Calculated properties

[PBEsol] HfZr4Au (P4/mmm, No. 123): compression modulus = 112 GPa
[HSE06] InAl4As2Sb3 (Cm, No. 8): calculated energy band gap = 1.5 eV
[HISS] Zr2AgSi (P4/mmm, No. 123): electronic density of states near the Fermi level (within about 0.2 eV) = 0.606 states/eV per atom, mean Fermi velocity ⟨vF⟩ = 4.420 10⁵ m/s
[HISS+SOC] stannite-type Cu2HgSiTe4, (110) plane strained biaxially by +1%: calculated lowest direct band-gap energy E_dir = 0.950 eV, energy difference ΔE with respect to the unstrained lattice = 1.820 meV/atom, mean in-plane stress σ∥ (positive = tensile) = 1.043 GPa
[PBEsol] Pt3Au6Zn2Hg (Cmm2): electronic density of states near the Fermi level (within about 0.4 eV) = 0.310 states/eV per atom, modulus of rigidity (Hill average) = 34.98 GPa, VRH Young's modulus = 98.34 GPa, frequency of the highest optical mode at Γ in the computed cell = 181.2 cm⁻¹, ΔE_mix vs. P4mm PtAu2Zn and P4mm PtAu2Hg = 17.18 meV/atom, ν_VRH = 0.406
[PET-OMat-S (machine-learned potential)] NbWNiAl3 (R3m, No. 160): frequency of the highest optical mode at Γ in the computed cell = 545.2 cm⁻¹, ΔE_mix vs. R-3m W2NiAl3 and R-3m Nb2NiAl3 = -10.25 meV/atom
[PBEsol+SOC] ordered Hf0.5Ti1.5Al (P-3m1, No. 164): electronic density of states near the Fermi level (within about 0.2 eV) = 1.034 states/eV per atom
[MACE-MPA-0+D3(BJ) (machine-learned potential)] Ag2HgSnS2Te2 (Fmm2, No. 42): frequency of the highest optical mode at Γ in the computed cell = 282.6 cm⁻¹
[v2-sregTM] CaNiC (P4_2/mmc, No. 131): electronic density of states near the Fermi level (within about 0.4 eV) = 0.427 states/eV per atom
[r²SCAN+rVV10] Ti2CuZn (Cmmm, No. 65): V/N = 15 Å^3/atom
[TM] BaAu3Ga (I4mm, No. 107): formation energy from the elements = -0.5 eV/atom
[r2SCAN] SrInClBr2 (P2_1/m, No. 11): formation energy from the elements = -1.9 eV/atom